NiAs-type BiPt, Sn substituting for Bi (Sn(Bi)), x_Sn = 6.25% | DFT (PBEsol) | density of states within about 0.4 eV of the Fermi level 0.457 states/eV per atom
CoGe₄NiPd₂ (space group Pm, #6), Ga substituting for Ge (Ga(Ge)) (site 1 of 4), x_Ga = 25% | DFT-LDA | density of states within about 0.4 eV of the Fermi level 0.374 states/eV per atom
ordered VS₁.₅Te₀.₅ (space group P3m1, #156), neutral antisite S on the Te sublattice (S(Te)), supercell of 24 atoms | DFT-LDA | density of states within about 0.4 eV of the Fermi level 0.633 states/eV per atom | spin polarisation near the Fermi level -19.26 % | net spin moment of the cell 5.818 μB | largest spin moment on one atom 0.979 μB
Nb2CAl (space group R-3m) | DFT (PBEsol) | density of states within about 0.4 eV of the Fermi level 0.553 states/eV per atom